At the AMSET without the carriers' screening of phonons (r²SCAN's bands fitted to HSE06's, with spin-orbit coupling) level, Cu2HgTiTe4 [P-42m] (temperature: 900, bands: hse06, carriers: electrons, doping: 19) shows a Seebeck coefficient with 10¹⁹ electrons per cm³ at 900 K by AMSET of -367 μV/K, a peak power factor with electrons at 900 K by AMSET of 10.8 μW/(cm K²), a peak power factor with electrons at 900 K by AMSET along the best axis of 14.3 μW/(cm K²), a ratio of the best axis's peak power factor with electrons at 900 K by AMSET to the worst axis's at that doping of 3.7 and a peak figure of merit with electrons at 900 K for an assumed lattice of 0.66.

According to AMSET without the carriers' screening of phonons (r²SCAN's bands fitted to HSE06's, with spin-orbit coupling), BaMg4SnBi2 [#166] (temperature: 900, bands: hse06, carriers: electrons, doping: 19) has a Seebeck coefficient with 10¹⁹ electrons per cm³ at 900 K by AMSET of -259 μV/K, a peak power factor with electrons at 900 K by AMSET of 37.6 μW/(cm K²), a peak power factor with electrons at 900 K by AMSET along the best axis of 50.7 μW/(cm K²), a ratio of the best axis's peak power factor with electrons at 900 K by AMSET to the worst axis's at that doping of 4.5 and a peak figure of merit with electrons at 900 K for an assumed lattice of 1.31.

According to AMSET without the carriers' screening of phonons (r²SCAN's bands fitted to HSE06's, with spin-orbit coupling), Se2S [#14] (temperature: 900, bands: hse06, carriers: electrons, doping: 19) has a Seebeck coefficient with 10¹⁹ electrons per cm³ at 900 K by AMSET of -553 μV/K, a peak power factor with electrons at 900 K by AMSET of 14.8 μW/(cm K²), a peak power factor with electrons at 900 K by AMSET along the best axis of 29.2 μW/(cm K²), a ratio of the best axis's peak power factor with electrons at 900 K by AMSET to the worst axis's at that doping of 7.2 and a peak figure of merit with electrons at 900 K for an assumed lattice of 0.95.

At the AMSET without the carriers' screening of phonons (r²SCAN's bands fitted to HSE06's, with spin-orbit coupling) level, 2H-WTe2 (temperature: 900, bands: hse06, carriers: electrons, doping: 19) shows a Seebeck coefficient with 10¹⁹ electrons per cm³ at 900 K by AMSET of -529 μV/K, a peak power factor with electrons at 900 K by AMSET of 128.4 μW/(cm K²), a peak power factor with electrons at 900 K by AMSET along the best axis of 173.8 μW/(cm K²), a ratio of the best axis's peak power factor with electrons at 900 K by AMSET to the worst axis's at that doping of 4.6 and a peak figure of merit with electrons at 900 K for an assumed lattice of 4.60.

According to AMSET without the carriers' screening of phonons (r²SCAN's bands fitted to HSE06's, with spin-orbit coupling), zincospiroffite (Zn2Te3O8) (temperature: 900, bands: hse06, carriers: electrons, doping: 19) has a Seebeck coefficient with 10¹⁹ electrons per cm³ at 900 K by AMSET of -549 μV/K, a peak power factor with electrons at 900 K by AMSET of 2.3 μW/(cm K²), a peak power factor with electrons at 900 K by AMSET along the best axis of 4.4 μW/(cm K²), a ratio of the best axis's peak power factor with electrons at 900 K by AMSET to the worst axis's at that doping of 4.3 and a peak figure of merit with electrons at 900 K for an assumed lattice of 0.19.

According to AMSET without the carriers' screening of phonons (r²SCAN's bands fitted to HSE06's, with spin-orbit coupling), half-Heusler ZrPdPb [#216] (temperature: 900, bands: hse06, carriers: electrons, doping: 19) has a Seebeck coefficient with 10¹⁹ electrons per cm³ at 900 K by AMSET of -270 μV/K, a peak power factor with electrons at 900 K by AMSET of 121.5 μW/(cm K²), a peak power factor with electrons at 900 K by AMSET along the best axis of 121.5 μW/(cm K²), a ratio of the best axis's peak power factor with electrons at 900 K by AMSET to the worst axis's at that doping of 1.0 and a peak figure of merit with electrons at 900 K for an assumed lattice of 2.56.

According to AMSET without the carriers' screening of phonons (r²SCAN's bands fitted to HSE06's, with spin-orbit coupling), Lu2Al3C3N [P63/mmc] (temperature: 900, bands: hse06, carriers: electrons, doping: 19) has a Seebeck coefficient with 10¹⁹ electrons per cm³ at 900 K by AMSET of -392 μV/K, a peak power factor with electrons at 900 K by AMSET of 17.9 μW/(cm K²), a peak power factor with electrons at 900 K by AMSET along the best axis of 26.4 μW/(cm K²), a ratio of the best axis's peak power factor with electrons at 900 K by AMSET to the worst axis's at that doping of 16.1 and a peak figure of merit with electrons at 900 K for an assumed lattice of 0.87.

At the AMSET without the carriers' screening of phonons (r²SCAN's bands fitted to HSE06's, with spin-orbit coupling) level, ordered SnTe0.25Se0.75 [#6] (temperature: 900, bands: hse06, carriers: electrons, doping: 19) shows a Seebeck coefficient with 10¹⁹ electrons per cm³ at 900 K by AMSET of -430 μV/K, a peak power factor with electrons at 900 K by AMSET of 51.3 μW/(cm K²), a peak power factor with electrons at 900 K by AMSET along the best axis of 96.2 μW/(cm K²), a ratio of the best axis's peak power factor with electrons at 900 K by AMSET to the worst axis's at that doping of 4.2 and a peak figure of merit with electrons at 900 K for an assumed lattice of 1.69.

According to AMSET without the carriers' screening of phonons (r²SCAN's bands fitted to HSE06's, with spin-orbit coupling), YCuZnAsP [#156] (temperature: 900, bands: hse06, carriers: electrons, doping: 19) has a Seebeck coefficient with 10¹⁹ electrons per cm³ at 900 K by AMSET of -133 μV/K, a peak power factor with electrons at 900 K by AMSET of 64.8 μW/(cm K²), a peak power factor with electrons at 900 K by AMSET along the best axis of 95.3 μW/(cm K²), a ratio of the best axis's peak power factor with electrons at 900 K by AMSET to the worst axis's at that doping of 11.5 and a peak figure of merit with electrons at 900 K for an assumed lattice of 1.61.

At the AMSET without the carriers' screening of phonons (r²SCAN's bands fitted to HSE06's, with spin-orbit coupling) level, MgTe [#194] (temperature: 900, bands: hse06, carriers: electrons, doping: 19) shows a Seebeck coefficient with 10¹⁹ electrons per cm³ at 900 K by AMSET of -352 μV/K, a peak power factor with electrons at 900 K by AMSET of 12.7 μW/(cm K²), a peak power factor with electrons at 900 K by AMSET along the best axis of 13.5 μW/(cm K²), a ratio of the best axis's peak power factor with electrons at 900 K by AMSET to the worst axis's at that doping of 1.1 and a peak figure of merit with electrons at 900 K for an assumed lattice of 0.68.

According to AMSET without the carriers' screening of phonons (r²SCAN's bands fitted to HSE06's, with spin-orbit coupling), AuAlTe2 [#72] (temperature: 900, bands: hse06, carriers: electrons, doping: 19) has a Seebeck coefficient with 10¹⁹ electrons per cm³ at 900 K by AMSET of -275 μV/K, a peak power factor with electrons at 900 K by AMSET of 14.9 μW/(cm K²), a peak power factor with electrons at 900 K by AMSET along the best axis of 18.7 μW/(cm K²), a ratio of the best axis's peak power factor with electrons at 900 K by AMSET to the worst axis's at that doping of 2.1 and a peak figure of merit with electrons at 900 K for an assumed lattice of 0.87.

According to AMSET without the carriers' screening of phonons (r²SCAN's bands fitted to HSE06's, with spin-orbit coupling), scheelite-type BiAsO4 (temperature: 900, bands: hse06, carriers: electrons, doping: 19) has a Seebeck coefficient with 10¹⁹ electrons per cm³ at 900 K by AMSET of -499 μV/K, a peak power factor with electrons at 900 K by AMSET of 4.7 μW/(cm K²), a peak power factor with electrons at 900 K by AMSET along the best axis of 5.8 μW/(cm K²), a ratio of the best axis's peak power factor with electrons at 900 K by AMSET to the worst axis's at that doping of 2.4 and a peak figure of merit with electrons at 900 K for an assumed lattice of 0.35.